Calculated properties

1. As1 N1 P6 Pt4 [P1, triclinic]: r²SCAN volume 15.3 Å³ per atom